Simulation summary

monoclinic HfO2 (P21/c), Ru interstitial defect, charge +2, spin 1, about Ci symmetry, nucleus: Hf with 7 O at 2.04 to 2.21 Å, 2.97 Å from the atom with the most spin, mean of 2 alike by HSE (remark: hardly checked against measurements for such a metal; the ground state is unsure; the isotropic part lacks core polarization) → ¹⁷⁷Hf isotropic hyperfine parameter a_iso 3.08 MHz, ¹⁷⁷Hf anisotropic hyperfine parameter b (A∥ = a + 2b) -0.16 MHz